Formula  Symmetry  Case  Theory  Calculated direct gap Eg,dir [eV]
magnesium gallium oxide MgGa₂O₄  Pnma  +2.25% shear strain between [100] and [010]  HSE06 hybrid DFT  4.927